free-standing α-Ga2O3 in the corundum structure (R-3c, (10-10) slab, thickness = 10 cation layers), indexed with a = 5.0 Å, b = 5.0 Å, c = 13.4 Å, coverage of 3 H2O per 67 Å² on each surface by PBEsol on r²SCAN+rVV10 geometries (remark: not checked against measurements; sensitive to the arrangement of H) => absolute difference in E_vac between the top and bottom surfaces 0.00 eV
free-standing (01-11) film of 6 cation layers cut from hexagonal (P-3m1) La2O3, indices based on a 3.9 × 3.9 × 6.1 Å unit cell, 2×1 supercell, coverage of 3 NH3 per 55 Å² on each side by r²SCAN on r²SCAN+rVV10 geometries (remark: not checked against measurements; some molecules are loosely bound and turn easily; sensitive to the arrangement of H) => absolute difference in E_vac between the top and bottom surfaces 0.00 eV
a free-standing (101) film of 5 cation layers cut from tetragonal (P42/nmc) Hf0.5Zr0.5O2, indexed on a 3.6 × 3.6 × 5.2 Å cell, Hf and Zr in alternate planes, with 4 HF taken up on each face per 45 Å² cell by PBEsol on r²SCAN+rVV10 geometries (remark: not checked against measurements; it may have no barrier to the lower form; sensitive to the arrangement of H; only metastable) => absolute difference in E_vac between the top and bottom surfaces 0.21 eV
unsupported 10-cation-layer (110) film of zinc-blende ZnO (space group F-43m), indices based on a 4.5 × 4.5 × 4.5 Å unit cell, 2×2 supercell, coverage of 3 H2O per 58 Å² on each side by LDA on r²SCAN+rVV10 geometries (remark: not checked against measurements; sensitive to the arrangement of H) => absolute difference in E_vac between the top and bottom surfaces 0.00 eV
substrate-free GeO2 film (tetragonal rutile, P42/mnm) with (110) orientation and 4 layers of cations, double-sided adsorption, 2 HCl per side per (2×1) cell of 36 Å² by r²SCAN+rVV10 (remark: not checked against measurements; sensitive to the arrangement of H) => absolute difference in E_vac between the top and bottom surfaces 0.01 eV, ΔIP vs. bare film (bulk VBM reference, mean of both surfaces) -0.66 eV